First-principles data

- TaWSe4 (space group No. 187): rev-vdW-DF2 E_f -0.67 eV atom⁻¹
- HfZrCN (space group No. 123): DFT-PBEsol E_f -1.49 eV atom⁻¹
- V6CN5 (space group No. 10): DFT-PBEsol E_f -1.10 eV atom⁻¹
- TiFe2Sn3Bi (space group No. 62): DFT-PBE E_f 0.07 eV atom⁻¹
- TaFePtNi (space group No. 99): LAK (remark: doubtful: it includes the strain energy of another functional's geometry) E_f -0.25 eV atom⁻¹
- AlB5N6 (space group No. 189): rev-vdW-DF2 E_f -1.17 eV atom⁻¹
- PbZrO3 (space group No. 38): SevenNet-0 (machine-learned potential) E_f -2.46 eV atom⁻¹
- InGa4As5 (space group I-4): DFT-PBEsol E_f -0.29 eV atom⁻¹
- PtSn2Nb2S10 (space group Cm): DFT-PBEsol (remark: doubtful: it includes the strain energy of another functional's geometry) E_f -0.79 eV atom⁻¹
- PtPdSi (space group I-4m2): PET-OMat-S (machine-learned potential) (remark: doubtful) E_f -0.69 eV atom⁻¹
- Mg4PTe2Br (space group No. 25): DFT-PBE E_f -0.83 eV atom⁻¹
- β-quartz GeO2 (space group No. 180): DFT-PBEsol E_f -1.59 eV atom⁻¹ [experiment: GeO2 (phase not stated): formation enthalpy -580 kJ/mol, or -2 eV/atom (298 K)]
- NaBiRu2O6 (space group No. 35): DFT-PBE E_f -1.06 eV atom⁻¹
- TiMo2SnTe8 (space group No. 12): DFT-r2SCAN E_f -0.27 eV atom⁻¹
- Ta3TiVC5 (space group No. 107): MACE-MPA-0 (machine-learned potential) E_f -0.68 eV atom⁻¹
- NbVC (space group No. 129): DFT-PBEsol E_f -0.52 eV atom⁻¹